First-principles data

Boltzmann equation in r²SCAN gives ordered Hf0.5Zr0.5O2 in P2_1/c, no. 14 a share of the lattice thermal conductivity that is tunnelling between modes at 300 K by the Boltzmann equation in r2SCAN of 2.87 %, a ratio of the best direction's lattice thermal conductivity to the worst's at 300 K by the Boltzmann equation in r2SCAN of 1.33, a lattice thermal conductivity in its worst direction at 300 K by the Boltzmann equation in r2SCAN of 12.85 W/(m K), a mean width of the phonons, as a share of their frequency, at 300 K by the Boltzmann equation in r2SCAN of 1.77 % and a mean lattice thermal conductivity in r2SCAN at 300 K of 14.5 W/(m K).

Boltzmann equation in r²SCAN gives Mg2ZnO3 in P-3m1 a share of the lattice thermal conductivity that is tunnelling between modes at 300 K by the Boltzmann equation in r2SCAN of 3.97 %, a ratio of the best direction's lattice thermal conductivity to the worst's at 300 K by the Boltzmann equation in r2SCAN of 1.60, a lattice thermal conductivity in its worst direction at 300 K by the Boltzmann equation in r2SCAN of 8.92 W/(m K), a mean width of the phonons, as a share of their frequency, at 300 K by the Boltzmann equation in r2SCAN of 1.92 % and a mean lattice thermal conductivity in r2SCAN at 300 K of 12.51 W/(m K).

Boltzmann equation in r²SCAN predicts that SrSi4O9 in P321 has a share of the lattice thermal conductivity that is tunnelling between modes at 300 K by the Boltzmann equation in r2SCAN of 17.09 % and a mean width of the phonons, as a share of their frequency, at 300 K by the Boltzmann equation in r2SCAN of 1.05 %.

Boltzmann equation in r²SCAN predicts that CuGa3P2Se2 in P-4m2, no. 115 has a share of the lattice thermal conductivity that is tunnelling between modes at 300 K by the Boltzmann equation in r2SCAN of 1.00 %, a ratio of the best direction's lattice thermal conductivity to the worst's at 300 K by the Boltzmann equation in r2SCAN of 1.81, a lattice thermal conductivity in its worst direction at 300 K by the Boltzmann equation in r2SCAN of 6.92 W/(m K), a mean width of the phonons, as a share of their frequency, at 300 K by the Boltzmann equation in r2SCAN of 1.30 % and a mean lattice thermal conductivity at 300 K by the Boltzmann equation in r2SCAN of 10.65 W/(m K).

Boltzmann equation in r²SCAN gives SrTa4O11 in P6_322, no. 182 a share of the lattice thermal conductivity that is tunnelling between modes at 300 K by the Boltzmann equation in r2SCAN of 31.05 %, a ratio of the best direction's lattice thermal conductivity to the worst's at 300 K by the Boltzmann equation in r2SCAN of 1.77, a lattice thermal conductivity in its worst direction at 300 K by the Boltzmann equation in r2SCAN of 1.74 W/(m K), a mean width of the phonons, as a share of their frequency, at 300 K by the Boltzmann equation in r2SCAN of 4.70 % and a mean lattice thermal conductivity in r2SCAN at 300 K of 2.19 W/(m K).

Boltzmann equation in r²SCAN+rVV10 predicts that ZnInAsTe in R3m, no. 160 has a share of the lattice thermal conductivity that is tunnelling between modes at 300 K by the Boltzmann equation in r2SCAN of 0.59 %, a ratio of the best direction's lattice thermal conductivity to the worst's at 300 K by the Boltzmann equation in r2SCAN of 1.25, a lattice thermal conductivity in its worst direction at 300 K by the Boltzmann equation in r2SCAN of 10.54 W/(m K), a mean width of the phonons, as a share of their frequency, at 300 K by the Boltzmann equation in r2SCAN of 1.57 %, a mean lattice thermal conductivity at 300 K by the Boltzmann equation in r2SCAN of 12.31 W/(m K) and a mean lattice thermal conductivity in r2SCAN with dispersion forces at 300 K in grains of 20 nm of 2.53 W/(m K).

Boltzmann equation in r²SCAN predicts that TlAgO2 in R-3m, no. 166 has a share of the lattice thermal conductivity that is tunnelling between modes at 300 K by the Boltzmann equation in r2SCAN of 2.02 % and a mean width of the phonons, as a share of their frequency, at 300 K by the Boltzmann equation in r2SCAN of 3.80 %.

Boltzmann equation in r²SCAN predicts that Er2GeO5 in P2_1/c, no. 14 has a share of the lattice thermal conductivity that is tunnelling between modes at 300 K by the Boltzmann equation in r2SCAN of 10.35 %, a ratio of the best direction's lattice thermal conductivity to the worst's at 300 K by the Boltzmann equation in r2SCAN of 1.51, a lattice thermal conductivity in its worst direction at 300 K by the Boltzmann equation in r2SCAN of 3.02 W/(m K), a mean width of the phonons, as a share of their frequency, at 300 K by the Boltzmann equation in r2SCAN of 2.16 % and a mean lattice thermal conductivity in r2SCAN at 300 K of 3.84 W/(m K).